First-principles data

Calculations on hcp Mn [P63/mmc] with MACE-MPA-0 (machine-learned potential) (remark: without LO-TO splitting) yield a highest zone-center phonon of 135 cm⁻¹. Experiment gives unstrained HfS2 (P-3m1) a band gap of 1.96 eV. Calculations on 1T-HfS$_2$ (biaxial ε$_∥$ = +1%, (0001) plane) with HSE06@PBE yield a calculated band gap of 1.80 eV.